First-principles data

zinc-blende CdSe in F-43m, Cu substituting for Cd, 1 in 16 | PBE (remark: doubtful) | net magnetic moment of the simulation cell (spin only) 0.994 μ_B
ScGa₃Al₂N₆ in No. 8, neutral gallium vacancy (site 3 of 3), 36-atom host supercell | r2SCAN+rVV10 | net magnetic moment of the simulation cell (spin only) 3 μ_B | maximum atom-resolved spin moment 0.521 μ_B
K₃BaSe₂Cl in No. 123, neutral interstitial potassium, 28-atom host supercell | PBEsol (remark: doubtful) | net magnetic moment of the simulation cell (spin only) 0.230 μ_B | maximum atom-resolved spin moment 0.004 μ_B
magnesium germanium nitride in No. 156, iron substituting for germanium, 1 in every 9, with +2% equibiaxial strain parallel to (0001) in the ordered crystal's frame | PBE | net magnetic moment of the simulation cell (spin only) 4 μ_B | maximum atom-resolved spin moment 3.084 μ_B
lithium calcium silicate in No. 121, neutral calcium vacancy, 32-atom host supercell | LDA | net magnetic moment of the simulation cell (spin only) 1.997 μ_B | maximum atom-resolved spin moment 0.206 μ_B
ordered Ge₁.₅Si₁.₅N₄ in No. 6, carbon substituting for nitrogen (site 1 of 8), 6.25% C substitution | PBEsol | net magnetic moment of the simulation cell (spin only) 1 μ_B | maximum atom-resolved spin moment 0.230 μ_B
Al₃AsSb₂ in No. 115, neutral interstitial hydrogen, 24-atom host supercell | B3LYP (remark: doubtful) | net magnetic moment of the simulation cell (spin only) 0.000 μ_B | maximum atom-resolved spin moment 0.000 μ_B
L12 NiPt3 in Pm-3m, Zn substituting for Pt, 16.7% Zn | r2SCAN (remark: doubtful) | net magnetic moment of the simulation cell (spin only) 2.486 μ_B